zinc-blende Si₀.₅Ge₀.₅ [F4̄3m, cubic], Mn(Si) defect, an ordered alloy, charge -1, spin 2, about Cs symmetry, nucleus: Ge with 3 Si at 2.36 to 2.40 Å and 1 Mn at 2.47 Å, 2.47 Å from the atom with the most spin, mean of 2 alike; PBEsol on HSE06 geometries (remark: may be spin-contaminated); net spin on the atom (in its Voronoi cell): 0.008 electrons
ordered Hf₀.₅Zr₀.₅O₂ [Pc, monoclinic], V(O)-Hᵢ pair, O site, 2 Hf + 1 Zr neighbours at a mean 2.11 Å, net moment 0 μB at charge +3 and 1 μB at charge +2; HISS (remark: one charge is never the lowest (negative U); the pair isn't bound at some charges; the host also self-traps holes; such values missed their lab check); vertical emission energy if radiative (hole capture at charge +2): 3.06 eV; vertical photoionization energy (hole release from charge +3): 5.63 eV
Ru in place of one Si atom 5.1 Å below the Si/Ti-terminated Ti5Si3(0001) surface; rev-vdW-DF2 (remark: run without spin, though it may be magnetic); height of Ru above the clean surface's top atoms: -5.12 Å; displacement of Ru from the lattice site: 0.15 Å; distance from Ru to the nearest Ti: 2.58 Å; distance from Ru to the nearest Si: 2.81 Å; Bader charge of Ru: -1.75 e; largest displacement of a host atom: 0.12 Å
Al on Si's site near the interface of SiO2 on the polar faces of Al0.25Ga0.75N, 1.9 Å into the amorphous SiO2 from interface 2, the N face, (000-1), of Al0.25Ga0.75N against SiO2, at a site bonded to 1 N + 3 O; HISS (remark: one site in one model; includes a wider rearrangement of the stack; involves a charge at which the stack's own anions bond to each other; the same calculation in HSE06 missed its lab check); transition level above valence band of Al0.25Ga0.75N (+1/0): 1.22 eV
bare m-HfO₂(001) surface, surface O atom (bonded to Hf, and to O of the adsorbate; 0.1 Å below the adsorbate-free surface's top heavy atom) beside intact adsorbed RuO4, adsorbed at an areal density of 0.95/nm²; PBEsol ΔSCF on r2SCAN+rVV10 geometries (remark: its lab check passed, but had no case like this; the surface is metastable, as it has a lower form; a bond of the surface opens; less sure, as electrons probably drifted into a level that the hole pulls down); core-level O 1s binding energy (from the vacuum level of the adsorbate-free surface, calibrated to one measured line): 537.65 eV; core-level O 1s binding-energy shift (relative to the substrate's own line): 1.47 eV
3C-SiC [F-43m], interstitial Si, net spin 1 μB at charge +3 and 2 μB at charge +2; HISS (remark: the spin is unsure; depends on the cell's size); mass-weighted displacement ΔQ between the charge states (+3/+2): 0.36 amu^½ Å; largest displacement of an atom between the charge states (+3/+2): 0.02 Å
amorphous In-Ga-Zn oxide (In:Ga:Zn = 2:1:3), In atom (bonded to 5 O and 1 H; to 6 O without the defect; 2.12 Å from the defect) at an O vacancy holding one H (charge -1; as H on metal; the missing O was bonded to 1 In and 3 Zn; nearest metals Zn at 2.0 Å, Zn at 2.2 Å, In at 2.2 Å, Zn at 2.4 Å and Zn at 3.2 Å); r²SCAN (remark: such values missed their lab check, which had only other elements; a learned potential made the glass; it may ionize in a larger cell; metals trap two of the electrons, and in HSE06 such forms are almost never as stable as charge +1); quadrupole coupling C_Q of ¹¹⁵In: -175 MHz; field-gradient asymmetry η: 0.65
beta-gallium oxide, Ca(Ga)-Zn(Ga) pair, charge -1, spin 1/2, on the Ga site with 4 O at a mean 1.84 Å and the Ga site with 6 O at a mean 2.00 Å, about C1 symmetry, nucleus: O with 3 Ga at 1.86 to 1.98 Å, 2.98 Å from the atom with the most spin; HSE; principal ¹⁷O hyperfine value (smallest in size): 1.71 MHz; principal ¹⁷O hyperfine value (middle in size): 1.74 MHz; principal ¹⁷O hyperfine value (largest in size): -11.3 MHz; core-polarization part of the isotropic ¹⁷O hyperfine coupling: 3.53 MHz
m-zirconia, Cl(O)-Sc(Zr) pair, charge +1, spin 1/2, on the O site with 3 Zr at a mean 2.09 Å, about C1 symmetry, nucleus: Zr with 7 O at 2.04 to 2.27 Å, 2.18 Å from the atom with the most spin; PBEsol on HSE06 geometries (remark: this charge is never the stable one; the isotropic part lacks core polarization); axial ⁹¹Zr hyperfine coupling b (A∥ = a + 2b): 0.40 MHz
adsorbate-free Rh(111), C atom (bonded to H, 2 C and Co; one of 3 alike) of intact adsorbed CoCp2, adsorbed at an areal density of 1.01/nm²; PBEsol ΔSCF on r2SCAN+rVV10 geometries (remark: not checked against measurements; partly dissociated, with a bond stretched by over 18%; includes a rearrangement of the slab); core-level C 1s binding-energy shift (relative to C bonded to 4 H in gaseous CH4, after adding the adsorbate-free surface's work function): -1.12 eV
gaseous Cr(CO)5(PF3)⁺, doublet, cation of: pentacarbonyl(trifluorophosphine)chromium; ωB97X-D3(BJ); Cr-C distance (center to ligand): 1.984 Å; Cr-P distance: 2.301 Å; smallest C-Cr-C angle: 86 degrees; largest C-Cr-C angle: 179 degrees; smallest C-Cr-P angle: 87 degrees; largest C-Cr-P angle: 178 degrees
MgZnO₂ (Pmc21) with 6.25% of the Mg sites occupied by Ce (1.3×10²¹ cm⁻³), non-SOC calculation, ordered alloy host at its undoped r2SCAN lattice constants, periodic neutral impurity array; LAK on r2SCAN geometries (remark: not checked against measurements); mean energy of the majority-spin Ce d level in the conduction band (above the valence band edge): 6.30 eV; bottom of the majority-spin Ce d level in the conduction band (above the valence band edge): 6.20 eV; top of the majority-spin Ce d level in the conduction band (above the valence band edge): 6.47 eV; filling of the majority-spin Ce d level in the conduction band: 0.0 %; share on Ce of the majority-spin Ce d level in the conduction band: 52 %